Computed values

nickel silicide (Ni2Si) in Pnma, orthorhombic, bromine trapped by the nickel vacancy, most stable of the nonequivalent Ni vacancy sites
functional: r²SCAN
remark: not checked against measurements; the whole cell distorts with the interstitial, so it may depend much on the cell's size; the small cell strains the interstitial, raising its energy; includes the vacancy's move to another kind of site
log10 of the vacancy concentration per host atom required to trap 50% of the Br at 100 °C: -40.3
log10 of the vacancy concentration per host atom required to trap 50% of the Br at 400 °C: -22.3
log10 of the vacancy concentration per host atom required to trap 50% of the Br at 800 °C: -13.9

Ti5Si3 in P63/mcm, Br trapped at a vacancy of Si
functional: RPBE on rescaled r²SCAN geometries
remark: not checked against measurements
log10 of the vacancy concentration per host atom required to trap 50% of the Br at 100 °C: -24.7
log10 of the vacancy concentration per host atom required to trap 50% of the Br at 400 °C: -14.2
log10 of the vacancy concentration per host atom required to trap 50% of the Br at 800 °C: -9.4